Calculated properties

Task: estimate the PBE0-D3(BJ)/SMD//B3LYP-D4 result for the aqueous cleavage of the Si-O bond of Si(OH)3-OSi(OH)3 (a cluster model of SiO2) by HF with H3O⁺ (3 further explicit waters, etchant at 1 mol/L, its parts already together, an alternative to the lowest path found, associative path) (remark: this method missed its lab check).
Answer: Δ‡G at 25 °C (greatest increase from the reactants or any preceding local minimum) 58.2 kJ mol⁻¹

Q: What does PBE0-D3(BJ)/SMD//B3LYP-D4 give for the aqueous cleavage of the In-P bond of In(OH)2(H2O)-PH2 (a cluster model of InP) by HF (3 further explicit waters, etchant at 1 mol/L, an alternative to the lowest path found, a path on which the metal first binds the new group) (remark: this method missed its lab check; the metal has fewer neighbors than in many solids, so may react far more easily than its film; the metal may hold too few waters; ωB97M-V's barriers on metals are below measured ones)?
A: The Δ‡G at 25 °C (greatest increase from the reactants or any preceding local minimum) is 82.6 kJ mol⁻¹.

Q: What does ωB97M-V/C-PCM//B3LYP-D4 give for the aqueous cleavage of the Si-C bond of Si(OH)2F-CH3 (a cluster model of a low-k organosilicate) by F⁻ (3 further explicit waters, etchant at 1 mol/L, associative path) (remark: this method missed its lab check)?
A: The Δ‡G at 25 °C (greatest increase from the reactants or any preceding local minimum) is 162.7 kJ mol⁻¹ and the base-10 logarithm of the per-bond Eyring rate in s⁻¹ at 25 °C and an etchant concentration of 1 mol L⁻¹ is -15.7.

Task: estimate the LC-ωPBE-D3(BJ)/SMD//B3LYP-D4 result for the aqueous-phase Ge–Ge cleavage reaction of GeH(GeH3)(OH)-GeH3 (a cluster model for Ge) with F⁻ (3 additional explicit water molecules, 1 M etchant, associative pathway, not the lowest path found) (remark: this method missed its lab check; rough, as a constrained structure stands in for a saddle; ωB97M-V's barriers for Ge and SiGe are far above those from measured etch rates).
Answer: Δ‡G at 25 °C (greatest increase from the reactants or any preceding local minimum) 139.5 kJ mol⁻¹

Task: estimate the LC-ωPBE-D3(BJ)/SMD//B3LYP-D4 result for the aqueous cleavage of the Si-O bond of SiH(SiH3)2-OH (a cluster model of silicon) by HF2⁻ (3 further explicit waters, etchant at 1 mol/L, associative path) (remark: this method missed its lab check).
Answer: Δ‡G at 25 °C (greatest increase from the reactants or any preceding local minimum) 59.2 kJ mol⁻¹ and base-10 logarithm of the per-bond Eyring rate in s⁻¹ at 25 °C and an etchant concentration of 1 mol L⁻¹ 2.4

Task: estimate the ωB97M-V/C-PCM//B3LYP-D4 result for the breaking of the Si-O bond in a cluster model of SiO2, Si(OH)F2-OSi(OH)3, on reaction with OH⁻ in the aqueous phase (associative attack at 1 molar etchant, with 3 more water molecules included explicitly) (remark: this method missed its lab check).
Answer: Δ‡G at 25 °C (greatest increase from the reactants or any preceding local minimum) 56.6 kJ mol⁻¹ and base-10 logarithm of the per-bond Eyring rate in s⁻¹ at 25 °C and an etchant concentration of 1 mol L⁻¹ 2.9

Q: What does r²SCAN-D4/SMD//B3LYP-D4 give for the H2SO4-assisted Si-O hydrolysis step in aqueous etching of SiO2 (modeled by the Si(OSiH3)2F-OSiH3 cluster) (extra explicit H2O: 3, etchant: 1 mol/L, preassociated, mechanism: associative, path: alternative to lowest found) (remark: this method missed its lab check)?
A: The Δ‡G at 25 °C (greatest increase from the reactants or any preceding local minimum) is 70.7 kJ mol⁻¹.

Q: What does ωB97M-V/C-PCM//B3LYP-D4 give for Sc-O bond breaking by acid hydrolysis (H3O⁺, aqueous) in the Sc(OH)F(H2O)-OSc(OH)2(H2O) cluster model of Sc2O3 (microsolvated by 3 additional H2O, c(etchant) = 1 mol/L, bond hydrolysis) (remark: this method missed its lab check; the metal has fewer neighbors than in many solids, so may react far more easily than its film; the metal may hold too few waters; ωB97M-V's barriers on metals are below measured ones; forms with a further bridge, which can be much lower, were left out)?
A: The Δ‡G at 25 °C (greatest increase from the reactants or any preceding local minimum) is 74.7 kJ mol⁻¹ and the base-10 logarithm of the per-bond Eyring rate in s⁻¹ at 25 °C and an etchant concentration of 1 mol L⁻¹ is -0.3.

Q: What does r²SCAN-D4/SMD//B3LYP-D4 give for the aqueous cleavage of the Si-Si bond of SiH3-SiH3 (a cluster model of silicon) by HF (3 further explicit waters, etchant at 1 mol/L, an alternative to the lowest path found, direct path with no adduct) (remark: this method missed its lab check)?
A: The Δ‡G at 25 °C (greatest increase from the reactants or any preceding local minimum) is 108.0 kJ mol⁻¹.

Q: What does r²SCAN-D4/SMD//B3LYP-D4 give for the aqueous cleavage of the Si-O bond of Si(CH3)3-OSiH3 (a cluster model of a low-k organosilicate) by HO2⁻ (keeping its O-O bond) (associative attack at 1 molar etchant, with 3 more water molecules included explicitly) (remark: this method missed its lab check)?
A: The Δ‡G at 25 °C (greatest increase from the reactants or any preceding local minimum) is 62.5 kJ mol⁻¹ and the base-10 logarithm of the per-bond Eyring rate in s⁻¹ at 25 °C and an etchant concentration of 1 mol L⁻¹ is 1.8.

Q: What does ωB97M-V/SMD//B3LYP-D4 give for aqueous-phase rupture of the Si–O linkage in Si(OH)F2-OSi(OH)3, a cluster mimicking SiO2, by HF2⁻ in the presence of NH4⁺ (3 further explicit waters, etchant at 1 mol/L, its parts already together, a second alternative to the lowest path found, associative path) (remark: this method missed its lab check)?
A: The Δ‡G at 25 °C (greatest increase from the reactants or any preceding local minimum) is 38.2 kJ mol⁻¹.

Task: estimate the ωB97M-V/C-PCM//B3LYP-D4 result for Si–Si bond cleavage by water in the Si cluster model Si(SiH3)(OH)2-SiH3 in the aqueous phase (extra explicit H2O: 3, medium: pure water, path: associative, not the lowest found) (remark: this method missed its lab check).
Answer: Δ‡G at 25 °C (greatest increase from the reactants or any preceding local minimum) 103.5 kJ mol⁻¹

Q: What does r²SCAN-D4/SMD//B3LYP-D4 give for the aqueous cleavage of the Si-O bond of Si(OH)3-OGa(OH)2(H2O) (a cluster model of a silicate of Ga) by H3PO4 (3 further explicit waters, etchant at 1 mol/L, an alternative to the lowest path found, associative path) (remark: this method missed its lab check; the metal has fewer neighbors than in many solids, so may react far more easily than its film; the metal may hold too few waters; forms with a further bridge, which can be much lower, were left out)?
A: The Δ‡G at 25 °C (greatest increase from the reactants or any preceding local minimum) is 55.2 kJ mol⁻¹.

Q: What does PBE0-D3(BJ)/SMD//B3LYP-D4 give for aqueous-phase silicon–oxygen bond scission by H3PO4 in silicon oxynitride modeled as the Si(NHSiH3)2(OH)-OSiH3 cluster (associative attack at 1 molar etchant, with 3 more water molecules included explicitly) (remark: this method missed its lab check)?
A: The Δ‡G at 25 °C (greatest increase from the reactants or any preceding local minimum) is 63.9 kJ mol⁻¹ and the base-10 logarithm of the per-bond Eyring rate in s⁻¹ at 25 °C and an etchant concentration of 1 mol L⁻¹ is 1.6.

Q: What does ωB97M-V/C-PCM//B3LYP-D4 give for the aqueous cleavage of the Si-Si bond of Si(SiH3)(PH2)(OH)-SiH3 (a cluster model of silicon with phosphorus) by F⁻ (3 additional explicit water molecules, 1 M etchant, associative pathway, not the lowest path found) (remark: this method missed its lab check)?
A: The Δ‡G at 25 °C (greatest increase from the reactants or any preceding local minimum) is 57.6 kJ mol⁻¹.

Q: What does LC-ωPBE-D3(BJ)/SMD//B3LYP-D4 give for the aqueous cleavage of the Si-N bond of Si(NH2)3-NHBH2 (a cluster model of SiBN) by OH⁻ (3 further explicit waters, etchant at 1 mol/L, associative path) (remark: this method missed its lab check; ωB97M-V's Si-N barriers are far below those from measured etch rates)?
A: The Δ‡G at 25 °C (greatest increase from the reactants or any preceding local minimum) is 78.2 kJ mol⁻¹ and the base-10 logarithm of the per-bond Eyring rate in s⁻¹ at 25 °C and an etchant concentration of 1 mol L⁻¹ is -0.9.

Q: What does DLPNO-CCSD(T)/CBS//B3LYP-D4 plus ωB97M-V/SMD solvation give for the aqueous cleavage of the Si-O bond of Si(OCH3)2(CH=CH2)-OCH3 by acid hydrolysis with H3O⁺ (3 further explicit waters, etchant at 1 mol/L, associative path) (remark: this method missed its lab check; probably too high, as the hydronium must stay beside the bond)?
A: The Δ‡G at 25 °C (greatest increase from the reactants or any preceding local minimum) is 80.9 kJ mol⁻¹ and the base-10 logarithm of the per-bond Eyring rate in s⁻¹ at 25 °C and an etchant concentration of 1 mol L⁻¹ is -1.4.

Task: estimate the PBE0-D3(BJ)/SMD//B3LYP-D4 result for Ge-O bond breaking by acid hydrolysis (H3O⁺, aqueous) in the GeCl(OH)2-OGeH3 cluster model of GeO2 (3 additional explicit water molecules, 1 M etchant, associative pathway, not the lowest path found) (remark: this method missed its lab check).
Answer: Δ‡G at 25 °C (greatest increase from the reactants or any preceding local minimum) 58.4 kJ mol⁻¹

Task: estimate the ωB97M-V/C-PCM//B3LYP-D4 result for Si–Si bond oxidation in Si(SiH3)2(OH)-SiH3 (Si cluster model) by aqueous HO2⁻ (1 M etchant, +6 explicit H2O, multi-step oxidation) (remark: this method missed its lab check).
Answer: Δ‡G at 25 °C (greatest increase from the reactants or any preceding local minimum) 33.5 kJ mol⁻¹ and base-10 logarithm of the per-bond Eyring rate in s⁻¹ at 25 °C and an etchant concentration of 1 mol L⁻¹ 6.9

Q: What does r²SCAN-D4/SMD//B3LYP-D4 give for the aqueous cleavage of the Si-O bond of Si(OSiH3)(OH)2-OSiH3 (a cluster model of SiO2) by HF (1 further explicit water, etchant at 1 mol/L, an alternative to the lowest path found, associative path) (remark: this method missed its lab check)?
A: The Δ‡G at 25 °C (greatest increase from the reactants or any preceding local minimum) is 75.4 kJ mol⁻¹.

Task: estimate the PBE0-D3(BJ)/SMD//B3LYP-D4 result for the aqueous oxidation of the Ge-Ge bond of GeH2(GeH3)-GeH3 (a cluster model of germanium) by peracetic acid with HF (microsolvated by 3 additional waters, 1 M etchant with its components preassociated, oxidation in a single step) (remark: this method missed its lab check; B3LYP-D4 and ωB97M-V disagree, so the saddle may be misplaced; ωB97M-V's barriers for Ge and SiGe are far above those from measured etch rates).
Answer: Δ‡G at 25 °C (greatest increase from the reactants or any preceding local minimum) 129.0 kJ mol⁻¹ and log10 of the pseudo-first-order Eyring rate constant per bond in s⁻¹ at 25 °C and 1 mol/L preassociated etchant -9.8

Q: What does ωB97M-V/SMD//B3LYP-D4 give for the aqueous oxidation of the Ge-H bond of GeH(GeH3)2-H (a cluster model of germanium) by H2O2 (no further explicit waters, etchant at 1 mol/L, one-step oxidation) (remark: this method missed its lab check; a closed shell was kept, though an open one is lower; B3LYP-D4 and ωB97M-V disagree, so the saddle may be misplaced; probably too high, as this functional overestimates saddles with a long O-O bond; ωB97M-V's barriers for Ge and SiGe are far above those from measured etch rates)?
A: The Δ‡G at 25 °C (greatest increase from the reactants or any preceding local minimum) is 162.6 kJ mol⁻¹, the base-10 logarithm of the per-bond Eyring rate in s⁻¹ at 25 °C and an etchant concentration of 1 mol L⁻¹ is -15.7 and the log10 k_Eyring (second order, per bond, k in L mol⁻¹ s⁻¹, dilute limit, 25 °C) is -15.7.

Q: What does r²SCAN-D4/SMD//B3LYP-D4 give for the aqueous cleavage of the Si-O bond of Si(OSi(OH)3)(OH)2-OSi(OH)3 (a cluster model of SiO2) by F⁻ (associative attack at 1 molar etchant, with 3 more water molecules included explicitly) (remark: this method missed its lab check)?
A: The Δ‡G at 25 °C (greatest increase from the reactants or any preceding local minimum) is 56.4 kJ mol⁻¹ and the base-10 logarithm of the per-bond Eyring rate in s⁻¹ at 25 °C and an etchant concentration of 1 mol L⁻¹ is 2.9.

Task: estimate the ωB97M-V/C-PCM//B3LYP-D4 result for the aqueous cleavage of the Si-N bond of Si(NH2)3-NHSiH3 (a cluster model of silicon nitride) by NH2O⁻ (3 further explicit waters, etchant at 1 mol/L, associative path) (remark: this method missed its lab check; ωB97M-V's Si-N barriers are far below those from measured etch rates).
Answer: Δ‡G at 25 °C (greatest increase from the reactants or any preceding local minimum) 70.3 kJ mol⁻¹ and base-10 logarithm of the per-bond Eyring rate in s⁻¹ at 25 °C and an etchant concentration of 1 mol L⁻¹ 0.5